DFT results

Compound & System & Method & Remark & Result \\
\hline
CH$_3$OH* → CH$_2$OH* + H* over Mo(110) carrying 1.1 PhMe/nm² & 1.75 nm² surface supercell & optB88-vdW//rev-vdW-DF2 & the same calculation in rev-vdW-DF2 missed its lab check on clean surfaces' barriers; any barrier to entering the layer is left out & transition-state level on the energy profile, with the gas-phase reactant as zero -0.01 eV \\
reaction Ru(cymene)(tmm)* → Ru(cyclo[C(C(CH3)2)CHCHC(CH3)CHCH])(tmm)* + H* on Ru(0001) precovered with 1.9 tmm per nm² & 1.59 nm² cell, cymene: p-cymene, tmm: trimethylenemethane & r2SCAN+rVV10//rev-vdW-DF2 & the same calculation in rev-vdW-DF2 missed its lab check on clean surfaces' barriers; the barrier may be too high, as the path starts above the reactants' lowest state; any barrier to entering the layer is left out & transition-state level on the energy profile, with the gas-phase reactant as zero -0.48 eV \\
elimination of one N(CH$_3$)$_2$ ligand from surface-bound Al(N(CH$_3$)$_2$)2(cyclopentadienyl), leaving Al(N(CH$_3$)$_2$)(cyclopentadienyl)* and N(CH$_3$)$_2$* on the Al-terminated (100) face of NiAl & - & r2SCAN+rVV10//rev-vdW-DF2 & the same calculation in rev-vdW-DF2 missed its lab check & transition-state level on the energy profile, with the gas-phase reactant as zero -3.68 eV \\
the reaction Rh(acac)3* → Rh(CH3C(O)CHC(CH2)O)(acac)2* + H* on Rh(211) precovered with 5.6 NH per nm² & 1.78 nm² cell, acac: acetylacetonate & RPBE//rev-vdW-DF2 & any barrier to entering the layer is left out & transition-state level on the energy profile, with the gas-phase reactant as zero 1.67 eV \\
the reaction MoO2Br2* → MoOBr2* + O* on Si-terminated tetragonal MoSi2(112) precovered with 4.0 N(CH3)2 per nm² & 1.24 nm² cell & r2SCAN+rVV10//rev-vdW-DF2 & the same calculation in rev-vdW-DF2 missed its lab check on clean surfaces' barriers; the surface itself rearranges; any barrier to entering the layer is left out & transition-state level on the energy profile, with the gas-phase reactant as zero -2.89 eV \\
reaction Al(CH$_3$)$_2$Cl* → Al(CH$_3$)$_2$* + Cl* on Al-terminated RuAl(100) precovered with 5.6 Cl per nm² & 1.07 nm² surface supercell & RPBE//rev-vdW-DF2 & the search may have missed a lower arrangement of the layer; any barrier to entering the layer is left out; only an estimate, as no saddle converged & transition-state level on the energy profile, with the gas-phase reactant as zero 0.93 eV \\
reaction Al(CH3)3* → Al(CH3)2* + CH3* on Al-terminated γ-TiAl(110) precovered with 17.5 F per nm² & 1.37 nm² surface supercell & optB88-vdW//rev-vdW-DF2 & the same calculation in rev-vdW-DF2 missed its lab check on clean surfaces' barriers; the layer has a lower arrangement that the search missed; the barrier may be too high, as the path starts above the reactants' lowest state; the surface itself rearranges; the search may have missed a lower arrangement of the layer; may include a further rebuilding of the surface; any barrier to entering the layer is left out & transition-state level on the energy profile, with the gas-phase reactant as zero -0.37 eV \\
the reaction SiH3N(CH3)2* → SiH2N(CH3)2* + H* on Si-terminated tetragonal WSi2(112) precovered with 6.4 Br per nm² & 1.24 nm² cell & optB88-vdW//rev-vdW-DF2 & the same calculation in rev-vdW-DF2 missed its lab check on clean surfaces' barriers; the layer has a lower arrangement that the search missed; the surface itself rearranges; the layer rearranges into a higher form than its reference, and a lower one may exist; DFT didn't follow the whole path & transition-state level on the energy profile, with the gas-phase reactant as zero 0.62 eV \\
the reaction MoCl5* → MoCl4* + Cl* on Si-terminated Mo3Si(110) precovered with 17.7 Mo per nm² & 1.35 nm² cell & RPBE//rev-vdW-DF2 & a reactant or product has no intact minimum; further bonds break past the saddle & transition-state level on the energy profile, with the gas-phase reactant as zero -5.93 eV \\
Cl transfer from adsorbed SiH$_3$Cl to the surface, leaving adsorbed SiH$_3$, on Si-terminated C54-TiSi$_2$(111) already bearing 4.4 CH$_3$CH(CH$_3$)O per square nanometer & 1.36 nm² surface supercell & optB88-vdW//rev-vdW-DF2 & the same calculation in rev-vdW-DF2 missed its lab check on clean surfaces' barriers; the layer has a lower arrangement that the search missed; the saddle has no imaginary mode on a rigid slab; the surface itself rearranges; counts from the reactant's rearranged layer; the top may be too high, as its layer is in a higher form than the reactant's; the search may have missed a lower arrangement of the layer; further bonds break past the saddle & transition-state level on the energy profile, with the gas-phase reactant as zero 0.65 eV; transition-state energy relative to that on the clean surface, both referenced to the gas phase 0.63 eV \\
the reaction Nb(CH3)3Cl2* → Nb(CH3)3Cl* + Cl* on Si-terminated NbSi2(10-12) precovered with 3.3 N(CH3)2 per nm² & 1.53 nm² cell & RPBE//rev-vdW-DF2 & the surface itself rearranges; the search may have missed a lower arrangement of the layer & transition-state level on the energy profile, with the gas-phase reactant as zero 2.07 eV; transition-state energy relative to that on the clean surface, both referenced to the gas phase 1.47 eV \\
SiH$_3$N(CH$_3$)$_2$(ads) → N(CH$_3$)$_2$(ads) + SiH$_3$(ads) on TaSi$_2$(10$\bar{1}$2) (Si termination, F precoverage 15.7 nm⁻²) & 1.53 nm² surface supercell & r2SCAN+rVV10//rev-vdW-DF2 & the same calculation in rev-vdW-DF2 missed its lab check on clean surfaces' barriers; the layer has a lower arrangement that the search missed; the barrier may be too high, as the path starts above the reactants' lowest state; the surface itself rearranges; counts from the reactant's rearranged layer; the top may be too high, as its layer is in a higher form than the reactant's; the search may have missed a lower arrangement of the layer; may include a further rebuilding of the surface; only an estimate, as no saddle converged & transition-state level on the energy profile, with the gas-phase reactant as zero 1.21 eV \\
the reaction Ni(tmeda)Cl2* → Ni(tmeda)Cl* + Cl* on Ni/Si-terminated NiSi(111) precovered with 3.9 I per nm² & 1.54 nm² cell, tmeda: tetramethylethylenediamine & RPBE//rev-vdW-DF2 & any barrier to entering the layer is left out; may be bound too weakly, as this method favours another spin & transition-state level on the energy profile, with the gas-phase reactant as zero 0.71 eV \\
reaction N2H4* → 2 NH2* on Ir(111) precovered with 2.5 Me-amd per nm² & 1.61 nm² cell, Me-amd: N,N'-dimethylacetamidinate & optB88-vdW//rev-vdW-DF2 & the same calculation in rev-vdW-DF2 missed its lab check on clean surfaces' barriers; any barrier to entering the layer is left out & transition-state level on the energy profile, with the gas-phase reactant as zero -0.90 eV \\
the reaction Al(CH3)2Cl* → Al(CH3)Cl* + CH3* on Al/Ir-terminated IrAl(110) precovered with 2.9 PF3 per nm² & 1.02 nm² cell & RPBE//rev-vdW-DF2 & the saddle has no imaginary mode on a rigid slab & transition-state level on the energy profile, with the gas-phase reactant as zero 0.22 eV \\
RhCl(CO)$_2$* → Rh(CO)$_2$* + Cl* on Rh-precovered Al/Rh-terminated RhAl(110) (15.8 Rh/nm²) & 1.01 nm² surface supercell & r2SCAN+rVV10//rev-vdW-DF2 & the same calculation in rev-vdW-DF2 missed its lab check on clean surfaces' barriers & transition-state level on the energy profile, with the gas-phase reactant as zero -4.50 eV \\